Computed values

* a free-standing (011) film of 3 cation layers cut from non-polar orthorhombic (Pbcn) Hf0.5Zr0.5O2, indexed on a 4.9 × 5.7 × 5.2 Å cell, Hf and Zr in alternate planes, bare: r2SCAN on r2SCAN+rVV10 geometries (remark: not checked against measurements) energy of the crystal that it was cut from relative to the bulk monoclinic (P21/c) phase 107.4 meV per cation
* hydrogen interstitial close to the amorphous HfO2/amorphous SiO2 interface, distance to interface 1 = 2.1 Å, in a-SiO2, CN(O) = 1 at q = +1, CN(Hf) = 1 and CN(Si) = 1 at q = -1: HSE (remark: one site in one model; its depth differs with its charge) net spin moment (charge state -1) 0.00 μB, length of the H atom's shortest bond, to Si (charge state -1) 1.595 Å, intrinsic atomic orbital (IAO) charge of the H atom (charge state -1) -0.22 e
* the reaction Ta(CH3CH(CH2)CH3)F4* + H* → TaF4* + CH3CH(CH3)CH3* on Al-terminated Al3Ta(110): harmonic transition-state theory on rev-vdW-DF2 (remark: this method missed its lab check on barriers) log10 of the backward rate constant in s⁻¹ (300 °C, per site at unit coverages) 2.6
* gaseous W(C2H4)(CO)5⁺, doublet, cation of: pentacarbonyl(ethylene)tungsten: ωB97X-D3(BJ) shortest W-C distance (center to ligand) 2.080 Å, longest W-C distance (center to ligand) 2.360 Å, smallest C-W-C angle 88 degrees, largest C-W-C angle 180 degrees, smallest C-W-C2H4 angle 90 degrees, largest C-W-C2H4 angle 180 degrees
* Al3Cu2 [P-3m1], aluminum-on-copper antisite (AlCu): RPBE + dilute-defect thermodynamics with r2SCAN vibrations (remark: not checked against measurements) log10 of the equilibrium concentration per lattice site at 400 °C (stoichiometric crystal) -7.1, log10 of the equilibrium concentration per lattice site at 400 °C (0.2 at.% excess Al) -7.1, log10 of the equilibrium concentration per lattice site at 400 °C (0.2 at.% excess Cu) -7.1
* elementary step SiBr2Cl* + * → SiBrCl* + Br* on NbSi2(10-12) with Si termination: rev-vdW-DF2 (remark: not checked against measurements) reaction energy (each species adsorbed separately) -0.41 eV
* elementary step cyclo[CH(SiI2)CHCHCHCH]_ads → Cp_ads + SiI2_ads at the silicon-terminated CoSi2(111) surface: rev-vdW-DF2 (remark: not checked against measurements) reaction energy (each species adsorbed separately) -0.01 eV
* gas-phase reaction Ru(chd)(CO)2 + cyclo[NHSiH2NHSiH2] → RuH(cyclo[NSiH2NHSiH2])(chd)(CO)2, second reactant: a molecular model of a silazane ring of two Si; surface modeled: silicon nitride; chd: 1,3-cyclohexadiene: ωB97X-D3(BJ) Hirshfeld charge on the Ru in the first reactant 0.30 e
* InGaZnO4 (amorphous, quench rate = 3 K/ps), O atom (bonded to 3 Ga; to 2 Ga and 1 Zn without the defect; 1.52 Å from the defect) at an O vacancy holding one H (charge +1; as H on metal; the missing O was bonded to 3 Ga; nearest metals Ga at 1.6 Å, Ga at 2.1 Å, Ga at 2.7 Å, Ga at 2.8 Å and In at 3.3 Å): r²SCAN (remark: such values missed their lab check; a learned potential made the glass; includes a lasting rearrangement of the glass) quadrupole coupling C_Q of ¹⁷O 5.36 MHz, field-gradient asymmetry η 0.39
* Ge(001)-(2×1):H, reaction SiHSiH3(g) + H* → SiH2(SiH3)* (insertion in a surface bond) at a surface Sn atom next to Ge, periodic surface cell, 2.56 nm²: HSE06-D3(BJ)//r2SCAN+rVV10 (remark: not checked against measurements; a structure isn't fully relaxed) reaction energy (from the separated reactants to the product) -3.32 eV
* gaseous BaCl, name: barium monochloride: binary-encounter-Bethe (BEB) theory on Hartree-Fock orbitals with an ωB97M-V threshold (remark: not checked against measurements; too low, as an outer core shell is left out) total electron-impact ionization cross section at 8 eV 3.21 Å², total electron-impact ionization cross section at 10 eV 4.35 Å², total electron-impact ionization cross section at 12 eV 5.40 Å², total electron-impact ionization cross section at 15 eV 7.05 Å², total electron-impact ionization cross section at 20 eV 8.69 Å², total electron-impact ionization cross section at 30 eV 9.89 Å²
* formation of Zr(N(CH3)2)F3 and SiH3F from ZrF4 and SiH3N(CH3)2 by gas-phase ligand exchange: collision-limit rate theory on ωB97M-V//ωB97X-D3(BJ) (remark: not checked against measurements; no saddle was found, and the real rate may be far lower; a second search found a slower path, over a saddle) log10 of an upper bound on the rate constant in cm³ molecule⁻¹ s⁻¹ (100 °C, high-pressure limit) -12.6, log10 of an upper bound on the rate constant in cm³ molecule⁻¹ s⁻¹ (200 °C, high-pressure limit) -11.9, log10 of an upper bound on the rate constant in cm³ molecule⁻¹ s⁻¹ (300 °C, high-pressure limit) -11.4, log10 of an upper bound on the rate constant in cm³ molecule⁻¹ s⁻¹ (400 °C, high-pressure limit) -11.1
* amorphous SiO2 surface bearing 4.1 OH groups per nm², bis(ethylcyclopentadienyl)ruthenium adsorbed on a full inhibitor layer of benzotriazole (bound by benzotriazole + OH* → C6H4N3* + H2O; 2.1 per nm²), surface cell area 1.45 nm², p = 10 Pa: transition-state theory on HSE06-D3(BJ)//r2SCAN+rVV10 (remark: not checked against measurements; one patch of a glass that a learned potential made; the slab has a lower form; with estimated vibrations) log10 of the equilibrium fractional coverage by the intact molecule, ignoring reactions (250 °C) -4.5
* (0001) LaF3, reaction La* + 3 F* + 3 Hhfac(g) → La vacancy + La(hfac)3(g) + 3 HF(g) at a top La atom (originally bonded to 9 F), 1.33 nm^2 surface supercell: HSE06-D3(BJ)//r2SCAN+rVV10 (remark: r2SCAN+rVV10 missed its lab check on which materials etch) overall reaction energy per atom removed 4.55 eV
* gas-phase conversion of Co(CH2CHCH2)(CO)3 to CoCl(CO)3 via protonolysis by HCl with release of CH3CHCH2: PW6B95-D3(BJ)//ωB97X-D3(BJ) (remark: the same calculation in ωB97M-V missed its lab check on activation energies; part of the path wasn't followed, so the barrier may be higher) activation enthalpy at 298 K (from separated reactants, singlet path) 64.6 kJ/mol
* cubic indium monoarsenide [F-43m], silicon-on-arsenic substitution (SiAs): HSE (remark: this method missed its lab check) highest stable charge 0.00 e, lowest stable charge -1 e